F_i near the a-Al₂O₃/a-InGaZn₄O₇ interface (host a-Al₂O₃, depth from interface 1: 5.3 Å, bonded neighbors: 2 Al at q = +1, 1 Al at q = -1) was studied in HISS (remark: one site in one model; a metastable level in HSE06; includes a wider rearrangement of the stack; involves a charge at which the stack's own anions bond to each other; the same calculation in HSE06 missed its lab check), where its transition level above valence band of amorphous InGaZn4O7 (+1/0) equals 1.44 eV.